Simulation summary

Nb2WCN2 (Pm) by SevenNet-l3i5 (machine-learned potential) -> bulk modulus K 273 GPa
ordered SnS0.5Se0.5, sheet by PET-OMat-S (machine-learned potential) -> enthalpy of formation -0.41 eV per atom
ordered W0.5Mo0.5C (P6_3/mmc), (0001) biaxial strain, ε = +1.5% by LDA -> average DOS within approximately ±0.2 eV of the Fermi level 0.318 states/eV per atom
Zr6NiZn (Pm-3) by rSCAN -> average DOS within approximately ±0.2 eV of the Fermi level 1.201 states/eV per atom
titanium monosilicide (Cmmm), (001) biaxial strain, ε = +3% by PBEsol (remark: without LO-TO splitting) -> highest Γ-point phonon frequency 363 cm⁻¹
In5P2As2Sb (Imm2), +3% biaxial strain in (001), no Poisson relaxation by PET-OMAD-S+D3(BJ) (machine-learned potential) -> elastic strain energy 18.35 meV/atom, average in-plane stress (σxx + σyy)/2 (tensile > 0) 3.360 GPa
La2CdPb (Amm2) by RPBE -> average electron speed at the Fermi level 1.775 10⁵ m/s
CrMoN2 (P3m1), (0001) biaxial strain, ε = -1% by PBEsol -> cell parameter a 2.733 Å, lattice constant c 10.81 Å, crystal density 8.354 g/cm^3, nearest-neighbor distance averaged over all atoms 2.058 Å, smallest first-neighbour distance of molybdenum 2.103 Å, longest Mo bond length in the first coordination shell 2.181 Å